{"formula": "Mo(C6H6)(CO)3(a) → Mo(CO)3(a) + C6H6(a) on oxygen-precovered molybdenum (110) at 11.4 O nm⁻²", "case": "1.75 nm² cell", "xc": "optB88-vdW//rev-vdW-DF2", "remark": "the same calculation in rev-vdW-DF2 missed its lab check on clean surfaces' barriers; the layer rearranges into a higher form than its reference, and a lower one may exist; the layer has a lower arrangement that the search missed; the surface itself rearranges; only an estimate, as no saddle converged", "activation barrier relative to the adsorbed reactant [eV]": 2.33, "E_a,rev (from separately adsorbed products) [eV]": 2.18}
{"formula": "the reaction CH2N* → HCN* + H* on Ir(111)", "xc": "RPBE//rev-vdW-DF2", "remark": "the saddle is mainly another motion than the bond's breaking", "activation barrier relative to the adsorbed reactant [eV]": 1.01}
{"formula": "CH3C(CH)OH(a) → CH3C(C)OH(a) + H(a) on the Ru(0001) facet", "xc": "r2SCAN+rVV10//rev-vdW-DF2", "remark": "the same calculation in rev-vdW-DF2 missed its lab check", "activation barrier relative to the adsorbed reactant [eV]": 0.28}
{"formula": "Rh(111)-mediated dissociation RhO(Me-amd)_ad → Rh(Me-amd)_ad + O_ad", "case": "Me-amd: N,N'-dimethylacetamidinate", "xc": "r2SCAN+rVV10//rev-vdW-DF2", "remark": "the same calculation in rev-vdW-DF2 missed its lab check; the slab's lower magnetic state isn't used", "activation barrier relative to the adsorbed reactant [eV]": 0.37}